Calculated properties

Q: What does r2SCAN on HSE06 geometries give for the $\mathrm{V_{O}}$–$\mathrm{H_{i}}$ pair in hexagonal La$_2$O$_3$ (space group P$\bar{3}$m1) (charge -2, spin 3/2, on the O site with 4 La at a mean 2.39 Å, about C3v symmetry, nucleus: La with 6 O at 2.41 to 2.78 Å, with the most spin) (remark: hardly checked against measurements for such a metal; the ground state is unsure; the orbital term is left out, and may be large; the isotropic part lacks core polarization)?
A: The isotropic part of the ¹³⁹La hyperfine tensor is 178 MHz and the ¹³⁹La dipolar hyperfine term A$_{dip}$ (A∥ = A$_{iso}$ + 2A_dip) is 4.23 MHz.

Q: What does r2SCAN+rVV10 give for the reaction O-H* + APTES → O-Si(OEt)2(C3H8N)* + EtOH (APTES = (3-aminopropyl)triethoxysilane) on amorphous Al$_2$O$_3$ with 7.2 OH/nm² (1.11 nm² cell) (remark: not checked against measurements; one patch of a glass that a learned potential made; the slab has a lower form)?
A: The reaction energy before product desorption, relative to the separated reactants is -2.79 eV, the reaction energy from the separated reactants to the separated products is -1.78 eV, the net reaction energy with reactants and products at infinite separation and the surface annealed is -2.04 eV and the reaction energy for desorption of the gaseous product is 1.00 eV.